First-principles data

formula  system  functional  remark  isotropic ¹⁷O hyperfine coupling [MHz]  principal ¹⁷O hyperfine value (smallest in size) [MHz]  principal ¹⁷O hyperfine value (middle in size) [MHz]  principal ¹⁷O hyperfine value (largest in size) [MHz]
amorphous oxide with a metal composition of In:Ga:Zn = 3:1:1  O atom (neighbours In at 2.15 Å (which has 6 O), In at 2.15 Å (5 O), In at 2.21 Å (6 O), In at 2.38 Å (4 O); 3.65 Å from the defect) at an O vacancy holding one H (charge 0; as H on metal; the missing O was bonded to 2 In and 2 Zn; nearest metals Zn at 1.9 Å, In at 2.3 Å, In at 2.3 Å, Zn at 2.5 Å and Zn at 3.1 Å)  r2SCAN meta-GGA  not checked against measurements; a learned potential made the glass; it may ionize in a larger cell; this form is never the stable one in HSE06  -48.6  -43.8  -43.8  -58.3
amorphous In-Zn oxide (In:Zn = 2:1)  O atom (neighbours Zn at 1.92 Å (which has 4 O), In at 2.03 Å (3 O), In at 2.18 Å (5 O); 3.89 Å from the defect) at an O vacancy holding one H (charge 0; as H on metal; the missing O was bonded to 3 In; nearest metals In at 1.8 Å, In at 2.3 Å, In at 2.3 Å, Zn at 3.1 Å and In at 3.5 Å)  r2SCAN meta-GGA  not checked against measurements; a learned potential made the glass; it may ionize in a larger cell; this form is never the stable one in HSE06  -26.9  -16.9  -17.3  -46.5